First-principles data

GGA-PBEsol run on tetragonal BaPbNb2O6 (barium lead niobium oxide) (space group P4mm), (001) plane strained biaxially by -1% finished: N(E) within ~0.2 eV of E_F = 0.286 states/eV per atom, direction-averaged in-plane stress σ_ip (positive for tension) = -3.468 GPa
r²SCAN+rVV10 run on trigonal GaBNP (space group P3m1), pressurized to 6 GPa finished: a-axis length = 2.548 Å, cell length c = 8.540 Å, theoretical density = 4.339 g/cm3, average nearest-neighbor distance = 2.010 Å, minimum first-shell coordination distance d_min of Ga = 2.548 Å, longest Ga–X distance (X = first-shell neighbor) = 2.725 Å